| Formula | Space group | Functional | Result | experiment |
|---|---|---|---|---|
| InAsS3 | Cmc2_1, No. 36 | DFT-HSE06 | theoretical lowest direct bandgap 2.06 eV | - |
| SiAsS | Pnna, No. 52 | DFT-HSE06 | theoretical lowest direct bandgap 3.20 eV | - |
| Ba5Cr5O14 | P-3m1, No. 164 | DFT-HSE06 | theoretical lowest direct bandgap 1.98 eV; volumetric mass density 5.74 g/cm³; formation energy ΔE_cp relative to the most competing phases 7 meV per atom | - |
| Ti2SnO6 | P2_1/c, No. 14 | DFT-HSE06 | theoretical lowest direct bandgap 3.34 eV | - |
| CaSiN2 | Cmce, No. 64 | DFT-HSE06 | theoretical lowest direct bandgap 3.42 eV | CaSiN2 (orthorhombic, Pbca): optical gap 4.16 eV (powder, diffuse reflection spectrum) |
| LiMgAlH6 | P6_3, No. 173 | DFT-HSE06 | theoretical lowest direct bandgap 4.33 eV | - |
| Ge2Te3 | C2/m, No. 12 | DFT-HSE06 | theoretical lowest direct bandgap 1.34 eV | - |
| chalcopyrite BeSiN2 | - | DFT-r2SCAN | theoretical lowest direct bandgap 4.20 eV | - |
| Sr2Sn | Pnma, No. 62 | HSEsol | theoretical lowest direct bandgap 0.50 eV; theoretical band-gap energy (incl. SOC) 0.47 eV; volumetric mass density 4.40 g/cm³ | density 4.29 g/cm³ (NiSiTi type, X-ray diffraction) |
| CuBeGaSe3 | Cm, No. 8 | DFT-HSE06 | theoretical lowest direct bandgap 1.85 eV; theoretical band-gap energy (incl. SOC) 1.83 eV | - |
| La2MgTiO6 | P21/c | DFT-HSE06 | theoretical lowest direct bandgap 4.94 eV | - |
| cubic GeTe | Fm-3m | DFT-HSE06 | theoretical lowest direct bandgap 0.49 eV | - |
| stannite Cu2CdSiTe4 | I-42m | DFT-HSE06 | theoretical lowest direct bandgap 1.33 eV | - |
| TiV2O4 | Fd-3m, No. 227 | PBE0 | theoretical lowest direct bandgap 3.03 eV; volumetric mass density 4.63 g/cm³; formation energy ΔE_cp relative to the most competing phases -11 meV per atom | - |
| Sr3CaS4 | Cmmm | DFT-HSE06 | theoretical lowest direct bandgap 3.43 eV | - |
| CuBe2GaTe4 | I-4, No. 82 | HSE06+D3 | theoretical lowest direct bandgap 1.90 eV; theoretical band-gap energy (incl. SOC) 1.31 eV; volumetric mass density 5.83 g/cm³; formation energy ΔE_cp relative to the most competing phases 11 meV per atom | - |
| Zn5TeSe4 | I-4m2 | HSE06+D3 | theoretical lowest direct bandgap 2.17 eV; theoretical band-gap energy (incl. SOC) 1.94 eV; volumetric mass density 5.50 g/cm³; formation energy ΔE_cp relative to the most competing phases 13 meV per atom | - |
| Bi2MnScO6 | C2/c, No. 15 | DFT-HSE06 | theoretical lowest direct bandgap 3.46 eV; volumetric mass density 7.79 g/cm³ | - |
| MgGeF6 | R-3, No. 148 | DFT-HSE06 | theoretical lowest direct bandgap 8.85 eV; theoretical band-gap energy (incl. SOC) 8.82 eV | - |
| PbHg2O4 | C2/m | DFT-HSE06 | theoretical lowest direct bandgap 1.46 eV | - |
| Ca6VO8 | Fm-3m, No. 225 | DFT-HSE06 | theoretical lowest direct bandgap 3.03 eV | - |
| KSr4(BO3)3 | Ama2, No. 40 | DFT-HSE06 | theoretical lowest direct bandgap 6.02 eV | optical gap 3.91 eV (powder, 298 K, diffuse reflectance) |
| Cu4SnS4 | Pnma, No. 62 | DFT-HSE06 | theoretical lowest direct bandgap 0.58 eV | band gap 0.92 eV |
| Cu4ZrSe4 | P-43m, No. 215 | DFT-HSE06 | theoretical lowest direct bandgap 2.54 eV; theoretical band-gap energy (incl. SOC) 2.44 eV | - |